| Compound | Method | Ni spin magnetic moment m_s [μ_B] |
|---|---|---|
| pyrite-type nickel diselenide | RPBE | 0.37 |
| spinel trinickel tetrasulfide | DFT-LDA | 0.00 |